Calculated properties

Zn2HgSeTe2 (space group Cm, no. 8); MACE-MPA-0 (machine-learned potential); bulk modulus: 43 GPa